Simulation summary

[r²SCAN] spinel CdIn2S4, (1 0 0) surface plane, terminated by a half layer of Cd over 2 S, from the bulk band edges: ionization potential = 6.4 eV
[r2SCAN+rVV10] sulvanite-type Cu3TaTe4, (1 0 0) surface plane, terminated by a half layer of Cu over 2 Te, from the bulk band edges: ionization potential = 4.5 eV